DFT results

the reaction CH2C(O)CHC(CH2)O* → CH2C(O)CHC(CH)O* + H* on Rh(111)
functional: harmonic transition-state theory on optB88-vdW//rev-vdW-DF2
remark: the same calculation in rev-vdW-DF2 missed its lab check on barriers
base-10 logarithm of the forward reaction rate constant in s⁻¹ at 200 °C: 2.4
base-10 logarithm of the forward reaction rate constant in s⁻¹ at 300 °C: 4.4
base-10 logarithm of the forward reaction rate constant in s⁻¹ at 400 °C: 5.8
log10(k<sub>rev</sub>/s⁻¹) at 300 °C, per site at unit coverages: 7.8

aqueous-phase reaction of water with SiH(OH)<sub>2</sub>–OSiH<sub>3</sub> (hydrogen silsesquioxane cluster model) that breaks the Si–O bond, 3 additional explicit water molecules, pure water, associative mechanism
functional: PBE0-D3(BJ)/SMD//B3LYP-D4
remark: this method missed its lab check
ΔG<sub>RC</sub> relative to isolated reactants (T = 25 °C): 7.6 kJ mol⁻¹
ΔG of the adduct intermediate with respect to the separate reactants at 25 °C: 75.4 kJ mol⁻¹
Gibbs free energy of the product complex relative to the separated reactants at 25 °C: 17.8 kJ mol⁻¹

reaction Mo((CH3)3CN)2(N(CH3)2)2* → Mo((CH3)3CN)(N(CH3)2)2* + (CH3)3CN* on Mo(110) precovered with 3.4 C2H5 per nm², supercell area of 1.75 nm²
functional: r2SCAN+rVV10//rev-vdW-DF2
remark: the same calculation in rev-vdW-DF2 missed its lab check on clean surfaces' barriers
E<sub>a</sub>,app (from the gas-phase reactant): -2.18 eV
change in apparent activation energy relative to the clean surface, both measured from the gas phase: 2.64 eV

beta-silicon nitride, substitutional mercury impurity at the silicon site (Hg<sub>Si</sub>), in the q = -2 charge state
functional: r2SCAN
remark: such values missed their lab check; the frozen core may make Si's shifts 10 to 20% too large
average initial-state Si 2p core-level shift (CLS, binding-energy scale) from pristine bulk for 2 atoms in the shell 3.0 Å from the defect center, lower in value of the shell's 2 environments: -1.46 eV
initial-state ΔE<sub>B</sub>(Si 2p) w.r.t. perfect crystal (avg. of 2 atoms at r = 3.0 Å from defect center, higher-valued of 2 site types at this r): -1.35 eV
ΔE<sub>B</sub>(Si 2p) w.r.t. perfect bulk (initial-state approx., 1 atom, 3.1 Å from defect center): -1.40 eV
ΔE<sub>B</sub>(Si 2p) relative to the perfect crystal (initial state, mean of 3 atoms 3.2 Å from the defect centre): -1.46 eV

Al grain-boundary diffusion in fcc Cu along the Σ5 (210)[001] symmetric tilt boundary
functional: r2SCAN
remark: this method missed its lab check
ΔE for moving the solute from its most stable bulk Cu site to the segregation site (negative = downhill): -0.16 eV

amorphous In-Zn oxide (In:Zn = 2:1), In atom (neighbours O at 2.05, 2.12, 2.18, 2.29, 2.31 and 2.54 Å; nearest metal In at 3.23 Å; 4.47 Å from the defect) at an O vacancy (charge +1; the missing O was bonded to 4 In; nearest metals In at 1.7 Å, In at 2.4 Å, In at 2.5 Å, In at 2.8 Å and Zn at 3.6 Å)
functional: HSE06 on r2SCAN geometries
remark: a learned potential made the glass; it may ionize in a larger cell; this form is never the stable one in HSE06
site-projected s spin magnetisation (PAW sphere): 0.002 electrons
atomic p spin population (PAW sphere): 0.000 electrons
d-projected spin population within the atomic PAW sphere: 0.001 electrons

gas-phase reaction Sn(NEtMe)2 → SnH(NEtMe) + MeN=CHMe
functional: transition-state theory on CCSD(T)//PBE0-D3(BJ)
remark: not checked against measurements
log10 k<sub>uni</sub> (s⁻¹) in the high-pressure limit at 200 °C: -1.6
log10 k<sub>uni</sub> (s⁻¹) in the high-pressure limit at 300 °C: 1.1
log10 k<sub>uni</sub> (s⁻¹) in the high-pressure limit at 400 °C: 2.9

polar orthorhombic (Pca21) Hf<sub>0.5</sub>Zr<sub>0.5</sub>O<sub>2</sub> with Ce on 6.25% of the cation sites, (111) film, -1% biaxial strain, one Hf<sub>15</sub>Zr<sub>15</sub>Ce<sub>2</sub>O<sub>64</sub> SQS, lowest-barrier unconstrained switching path found, 32 f.u.
functional: HSE06 on r2SCAN+rVV10 geometries
computed band gap (at the transition state): 4.14 eV